Simulation summary

α-cristobalite SiO$_2$(101) with 4.9 single Si-OH groups per nm², reaction O-H* + Si(nPr)Cl3 → O-SiCl3* + C3H8 (first ligand exchange), 1.63 nm² supercell / r2SCAN+rVV10 / d(H–C) at the TS (bond formed): 1.35 Å / d(Si–O) at the TS (bond formed): 1.79 Å / d(O–H) at the TS (bond cleaved): 1.26 Å / d(Si–C) at the TS (bond cleaved): 2.08 Å / lower bound on the imaginary vibrational wavenumber of the transition state: 1135 1/cm